* marcasite-type OsSb2, (100) surface plane, film 14.9 angstroms in thickness: PBEsol E_vac − EF 4.6 eV
* C, substitutional boron in a sheet, on 1 of 32 sublattice sites: PBE E_vac − EF 5.1 eV
* LaScTe, slab model of the (100) surface, about 9 Å thick, orientation given in the ordered crystal's axes, with tantalum in place of the outermost scandium: PBE E_vac − EF 3.0 eV
* LiAgCo2O4 [C2/m], (010) surface plane, film 4.3 angstroms in thickness: PBE E_vac − EF 4.3 eV